Simulation summary

Q: What does ωB97M-V//ωB97X-D3(BJ) give for the gas-phase reaction e + SeF → F⁺ + Se + 2e (remark: not checked against measurements)?
A: The 0 K thermochemical limit for the reaction is 20.87 eV.

Task: estimate the HSE06 on r2SCAN geometries result for GaN (hexagonal, P63mc) with 6.25% Se occupancy on the N site (2.7×10²¹ cm⁻³) (periodic dopants in charge state q = 0, undoped lattice parameters from r2SCAN, w/o SOC) (remark: not checked against measurements; its carriers are neither clearly free nor bound).
Answer: valence-band shift ΔE$_{v}$ relative to the undoped crystal, aligned at the host cores 0.319 eV, spectral weight retained by the valence band edge 54 % and selenium character of the valence band edge 28 %

Q: What does optB88-vdW//r2SCAN+rVV10 give for HfI4 adsorbed on a full inhibitor layer of aniline (bound by aniline → C6H6N* + ½ H2; 1.9 per nm²) on Ru (0001), bare (surface cell area 1.57 nm²) (remark: not checked against measurements)?
A: The adsorption energy for molecular (undissociated) adsorption, negative if favourable is -1.80 eV.

Q: What does RPBE//rev-vdW-DF2 give for adsorbed SiClF on Si/Ti-terminated Ti$_{5}$Si$_{3}$(0001) (remark: the same calculation in rev-vdW-DF2 missed its lab check; the program warned about an electronic state)?
A: The reaction energy of formation from gaseous HF, SiH$_{4}$, HCl and H$_{2}$ is -2.74 eV.